Computed values

Q: What does DFT-r2SCAN give for lithium lutetium tungsten oxide (LiLuW2O8) (space group No. 13)?
A: The magnetization M is 0.0 μ_B/atom.

Task: estimate the DFT-r2SCAN result for the Ni-Pt compound Ni2Pt3 (space group No. 139).
Answer: magnetization M 0.6 μ_B/atom

Task: estimate the DFT-r2SCAN result for MgAuGa (space group P-62m).
Answer: magnetization M 0.0 μ_B/atom

Task: estimate the HSE06+D3 result for copper mercury aluminum selenide (CuHg2AlSe4) (space group No. 31).
Answer: magnetization M 0.0 μ_B/atom

Task: estimate the r²SCANh result for Cu8AgAl27As18Se18 (space group No. 115).
Answer: magnetization M 0.0 μ_B/atom

Task: estimate the DFT-r2SCAN result for the Co-Ni-Pt compound CoNiPt2 (space group No. 123).
Answer: magnetization M 0.9 μ_B/atom

Task: estimate the DFT-PBEsol result for Zr4TlC3 (space group P63/mmc).
Answer: magnetization M 0.0 μ_B/atom

Task: estimate the r²SCAN+rVV10 result for potassium sodium aluminum selenide (KNa3Al4Se6) (space group No. 12).
Answer: magnetization M 0.0 μ_B/atom